Compound  Space group  System  Method  Remark  Valence band maximum below the vacuum level [eV]  lab value
CrI2Cl(001)  C2/m  -  r2SCAN+rVV10  -  6.16  -
Sm3InS6(110)  Cmc21  -  r2SCAN  4f levels left out  5.92  -
GaAsTe  Pnma  (001) surface  r2SCAN+rVV10  -  5.25  -
Ge5As2Te8  P-3m1  (0001) surface  r2SCAN+D4  -  4.36  -
Sn2MoO6(001)  P42/mnm  -  r2SCAN  -  4.03  -
CuAu-ordered GaAs0.5P0.5(112)  -  -  r2SCAN  -  5.32  -
rock-salt manganous oxide(100)  -  -  r2SCAN+U  -  4.28  -
YGaTeO6(10-12)  P-31c  -  r2SCAN  -  6.84  -
Sr5Ti2N6(001)  P-1  -  r2SCAN  -  2.06  -
Sr2Mg(BO3)2(001)  C2/m  -  r2SCAN  -  4.14  -
wurtzite MgS  P63mc  (10-10) surface  r2SCAN  -  6.57  -
MgSbF5(001)  Pnma  -  r2SCAN  -  7.62  -
kotoite-type trinickel diborate(011)  -  -  r2SCAN  -  5.82  -
wurtzite indium monoarsenide(10-10)  -  -  r2SCAN+rVV10  -  5.09  InAs (F-43m): ionisation energy 5.31 eV (photothreshold)
Sr3InP3(100)  Pnma  -  r2SCAN  -  3.09  -
zinc telluride(001)  F-43m  -  r2SCAN+rVV10  -  5.38  ZnTe (F-43m): ionisation energy 5.79 eV